Simulation summary

amorphous SiO2 with 4.1 Si-CH3 per nm², O atom (bonded to C and Si of the surface) of reacted atomic O (turned into CH3O (with CH3 from the slab, on Si)), coverage 0.69 per nm² by PBEsol ΔSCF on r2SCAN+rVV10 geometries (remark: its lab check passed, but had no case like this; one small patch, and a learned potential made the glass; other products may be lower) -> EB(O 1s) (adsorbate-free surface E_vac = 0, calibrated to one experimental line) 537.32 eV, ΔEB(O 1s) relative to the substrate line 0.02 eV